Relaxed structures from a DFT study of Zr (P63/mmc); in shear on (0001) along [1-100]

They can include metastable forms, forms that only their symmetry keeps from distorting, and reference structures, such as a clean host or a free molecule. Many lattices were held, and may come from another functional.

The crystal (Zr), relaxed in r2SCAN with its shear strain held at 1.4% and its other strains free:
{"group": "C2/m", "cell": {"a": 5.623, "b": 3.246, "c": 5.153, "beta": 90.8}, "sites": [["Zr", "4i", "1/6", 0.5, 0.25]]}

The crystal (Zr), relaxed in r2SCAN with its shear strain held at 3.5% and its other strains free:
{"group": "C2/m", "cell": {"a": 5.623, "b": 3.244, "c": 5.157, "beta": 92.0}, "sites": [["Zr", "4i", 0.1667, 0.5, 0.25]]}

The crystal (Zr), relaxed in r2SCAN with its shear strain held at 7% and its other strains free:
{"group": "C2/m", "cell": {"a": 5.622, "b": 3.238, "c": 5.17, "beta": 94.0}, "sites": [["Zr", "4i", 0.1671, 0.5, 0.75]]}

The crystal (Zr), relaxed in r2SCAN with its shear strain held at 10.5% and its other strains free:
{"group": "C2/m", "cell": {"a": 5.615, "b": 3.231, "c": 5.191, "beta": 95.98}, "sites": [["Zr", "4i", 0.1696, 0.5, 0.2499]]}

The crystal (Zr), relaxed in r2SCAN with its shear strain held at 14% and its other strains free:
{"group": "C2/m", "cell": {"a": 5.607, "b": 3.225, "c": 5.219, "beta": 97.95}, "sites": [["Zr", "4i", 0.1728, 0.5, 0.2498]]}

The crystal (Zr), relaxed in r2SCAN with its shear strain held at 21% and its other strains free:
{"group": "C2/m", "cell": {"a": 5.585, "b": 3.213, "c": 5.29, "beta": 101.8}, "sites": [["Zr", "4i", 0.1858, 0.5, 0.2496]]}

The crystal (Zr), relaxed in r2SCAN with its shear strain held at 19.25% and its other strains free:
{"group": "C2/m", "cell": {"a": 5.59, "b": 3.215, "c": 5.271, "beta": 100.85}, "sites": [["Zr", "4i", 0.181, 0.5, 0.2497]]}

The crystal (Zr), relaxed in r2SCAN with its shear strain held at 17.5% and its other strains free:
{"group": "C2/m", "cell": {"a": 5.595, "b": 3.219, "c": 5.253, "beta": 99.88}, "sites": [["Zr", "4i", 0.1779, 0.5, 0.2499]]}

The crystal (Zr), relaxed in r2SCAN with its shear strain held at 15.75% and its other strains free:
{"group": "C2/m", "cell": {"a": 5.601, "b": 3.221, "c": 5.235, "beta": 98.92}, "sites": [["Zr", "4i", 0.1752, 0.5, 0.7498]]}

The crystal (Zr), relaxed in PBEsol with its shear strain held at 1.4% and its other strains free:
{"group": "C2/m", "cell": {"a": 5.52, "b": 3.186, "c": 5.116, "beta": 90.8}, "sites": [["Zr", "4i", 0.1667, 0.5, 0.25]]}

The crystal (Zr), relaxed in PBEsol with its shear strain held at 3.5% and its other strains free:
{"group": "C2/m", "cell": {"a": 5.522, "b": 3.184, "c": 5.119, "beta": 92.0}, "sites": [["Zr", "4i", 0.1667, 0.5, 0.25]]}

The crystal (Zr), relaxed in PBEsol with its shear strain held at 7% and its other strains free:
{"group": "C2/m", "cell": {"a": 5.52, "b": 3.177, "c": 5.133, "beta": 94.0}, "sites": [["Zr", "4i", 0.1685, 0.5, 0.2499]]}

The crystal (Zr), relaxed in PBEsol with its shear strain held at 10.5% and its other strains free:
{"group": "C2/m", "cell": {"a": 5.513, "b": 3.169, "c": 5.156, "beta": 95.98}, "sites": [["Zr", "4i", 0.1718, 0.5, 0.25]]}

The crystal (Zr), relaxed in PBEsol with its shear strain held at 14% and its other strains free:
{"group": "C2/m", "cell": {"a": 5.502, "b": 3.159, "c": 5.188, "beta": 97.93}, "sites": [["Zr", "4i", 0.1767, 0.5, 0.2501]]}

The crystal (Zr), relaxed in PBEsol with its shear strain held at 17.5% and its other strains free:
{"group": "C2/m", "cell": {"a": 5.489, "b": 3.148, "c": 5.226, "beta": 99.86}, "sites": [["Zr", "4i", 0.1823, 0.5, 0.2504]]}

The crystal (Zr), relaxed in PBEsol with its shear strain held at 21% and its other strains free:
{"group": "C2/m", "cell": {"a": 5.48, "b": 3.138, "c": 5.271, "beta": 101.76}, "sites": [["Zr", "4i", 0.1906, 0.5, 0.2504]]}

The crystal (Zr), relaxed in PBEsol with its shear strain held at 19.25% and its other strains free:
{"group": "C2/m", "cell": {"a": 5.484, "b": 3.143, "c": 5.248, "beta": 100.81}, "sites": [["Zr", "4i", 0.1854, 0.5, 0.2505]]}

The crystal (Zr), relaxed in PBEsol with its shear strain held at 18.37% and its other strains free:
{"group": "C2/m", "cell": {"a": 5.487, "b": 3.146, "c": 5.236, "beta": 100.34}, "sites": [["Zr", "4i", 0.1837, 0.5, 0.2504]]}

The crystal (Zr), relaxed in PBEsol with its shear strain held at 16.14% and its other strains free:
{"group": "C2/m", "cell": {"a": 5.493, "b": 3.153, "c": 5.21, "beta": 99.12}, "sites": [["Zr", "4i", 0.18, 0.5, 0.7503]]}

The crystal (Zr), relaxed in RPBE with its shear strain held at 1.4% and its other strains free:
{"group": "C2/m", "cell": {"a": 5.649, "b": 3.261, "c": 5.206, "beta": 90.8}, "sites": [["Zr", "4i", 0.1667, 0.5, 0.25]]}

The crystal (Zr), relaxed in RPBE with its shear strain held at 3.5% and its other strains free:
{"group": "C2/m", "cell": {"a": 5.65, "b": 3.259, "c": 5.21, "beta": 92.0}, "sites": [["Zr", "4i", 0.1668, 0.5, 0.25]]}

The crystal (Zr), relaxed in RPBE with its shear strain held at 7% and its other strains free:
{"group": "C2/m", "cell": {"a": 5.644, "b": 3.254, "c": 5.226, "beta": 94.0}, "sites": [["Zr", "4i", 0.1689, 0.5, 0.2499]]}

The crystal (Zr), relaxed in RPBE with its shear strain held at 10.5% and its other strains free:
{"group": "C2/m", "cell": {"a": 5.641, "b": 3.247, "c": 5.25, "beta": 95.98}, "sites": [["Zr", "4i", 0.1707, 0.5, 0.2498]]}

The crystal (Zr), relaxed in RPBE with its shear strain held at 14% and its other strains free:
{"group": "C2/m", "cell": {"a": 5.633, "b": 3.237, "c": 5.284, "beta": 97.93}, "sites": [["Zr", "4i", 0.1745, 0.5, 0.2497]]}

The crystal (Zr), relaxed in RPBE with its shear strain held at 17.5% and its other strains free:
{"group": "C2/m", "cell": {"a": 5.62, "b": 3.228, "c": 5.326, "beta": 99.85}, "sites": [["Zr", "4i", 0.1804, 0.5, 0.2496]]}

The crystal (Zr), relaxed in RPBE with its shear strain held at 21% and its other strains free:
{"group": "C2/m", "cell": {"a": 5.605, "b": 3.223, "c": 5.374, "beta": 101.74}, "sites": [["Zr", "4i", 0.1943, 0.5, 0.2487]]}

The crystal (Zr), relaxed in RPBE with its shear strain held at 15.75% and its other strains free:
{"group": "C2/m", "cell": {"a": 5.626, "b": 3.233, "c": 5.304, "beta": 98.89}, "sites": [["Zr", "4i", 0.1772, 0.5, 0.2498]]}
